Li-substituted CdTe (F-43m, 1.56% Li occupancy on the Cd site, 2.3×10²⁰ cm⁻³), periodic array of neutral dopants, at the undoped r2SCAN+rVV10 lattice, no spin-orbit coupling by LAK on r2SCAN geometries (remark: not checked against measurements) => Fermi level below the valence band edge (undoped host with as many holes in rigid bands) 0.080 eV, density of states at the Fermi level (undoped host with as many holes in rigid bands) 4.3e+21 per eV per cm³
Tl-substituted SiGe (F-43m, 1.56% Tl occupancy on the Si site, 3.7×10²⁰ cm⁻³), ordered alloy, periodic array of neutral dopants, at the undoped r2SCAN lattice, no spin-orbit coupling by TASK on r2SCAN geometries (remark: not checked against measurements) => Fermi level below the valence band edge (undoped host with as many holes in jellium) 0.213 eV
Mn-substituted GaAs (F-43m, 3.12% Mn occupancy on the Ga site, 6.9×10²⁰ cm⁻³), periodic array of neutral dopants, at the undoped r2SCAN lattice, site symmetry -43m, no spin-orbit coupling by DFT-r2SCAN (remark: not checked against measurements; the Fermi level is uncertain) => Fermi level below the valence band edge 0.130 eV, Fermi level below the conduction band edge 1.039 eV
Na-substituted CdTe (F-43m, 1.56% Na occupancy on the Cd site, 2.3×10²⁰ cm⁻³), periodic array of neutral dopants, at the undoped r2SCAN+rVV10 lattice, no spin-orbit coupling by TASK on r2SCAN geometries (remark: not checked against measurements) => Fermi level below the valence band edge (undoped host with as many holes in jellium) 0.081 eV